Simulation summary

We ran DFT-r2SCAN on CsFeZnAs₂ (Pmma) and found that its density is 5.37 g/cm³, its crystal binding energy relative to isolated atoms is 2.94 eV atom⁻¹ and its N(EF) is 0.239 per eV per atom.

We ran DFT-r2SCAN on Ba₄PbBi₃O₁₂ (R3̄) and found that its magnetization M is 0.00 Bohr magnetons per atom.

We ran DFT-r2SCAN on KLaMg₄As₄ (C2/c) and found that its computed minimum direct band gap is 1.60 eV.

We ran DFT-r2SCAN on NaBaAsO₄ (P3m1) and found that its average volume per atom is 15.2 A^3/atom.

We ran r2SCAN+U on CoSbF₆ (R3̄) and found that its magnetization M is 0.26 Bohr magnetons per atom.

When IrZn (P6₃/mmc) is calculated with DFT-r2SCAN, the shear modulus μ is 98 GPa and the elastic modulus (E) is 258 GPa.

We ran DFT-PBE on NdMg3 (Pm-3m) and found that its formation energy per atom is -0.06 eV atom⁻¹.

We ran r2SCAN+rVV10 on RbVBr₃ (P6₃/mmc) and found that its formation energy per atom is -1.61 eV atom⁻¹.